Simulation summary

La4Si2O7S3 (#141)
functional: r2SCAN meta-GGA
frequency of the highest polar LO mode: 1020 1/cm